{"compound": "tetragonal TaCu2Zn3", "space_group": "No. 123", "method": "PBEsol", "bulk modulus [GPa]": 151}
{"compound": "orthorhombic Sn2Si4GeC", "space_group": "No. 35", "method": "PBEsol", "bulk modulus [GPa]": 84}
{"compound": "ZrRhPdAu", "space_group": "Pmmm", "method": "HSE06", "bulk modulus [GPa]": 197}
{"compound": "rhombohedral B7NP6", "space_group": "No. 146", "method": "GFN1-xTB (tight binding)", "bulk modulus [GPa]": 182}
{"compound": "triclinic MgBi2F12", "space_group": "No. 2", "method": "PET-MAD-S 1.6+D3(BJ) (machine-learned potential)", "bulk modulus [GPa]": 25}
{"compound": "AuGaS2", "space_group": "I-42m", "method": "SevenNet-l3i5 (machine-learned potential)", "bulk modulus [GPa]": 25}
{"compound": "triclinic AlPS2Se2", "space_group": "No. 1", "method": "PET-OMAD-S (machine-learned potential)", "bulk modulus [GPa]": 22}
{"compound": "TiHf2B6", "space_group": "P6/mmm", "method": "PBEsol", "bulk modulus [GPa]": 264}
{"compound": "tetragonal Ca2Au", "space_group": "No. 139", "method": "PBEsol", "bulk modulus [GPa]": 33}
{"compound": "tetragonal CaMoO4 (calcium molybdate)", "space_group": "No. 141", "expt.": "CaMoO4 (I41/a): bulk modulus 83 GPa", "method": "PET-OMAD-S (machine-learned potential)", "bulk modulus [GPa]": 75}
{"compound": "Cd3Zn2Te5", "space_group": "I-4m2", "method": "Stillinger-Weber (force field)", "bulk modulus [GPa]": 47}
{"compound": "TaNbBi2O10", "space_group": "Amm2", "method": "HISS", "bulk modulus [GPa]": 79}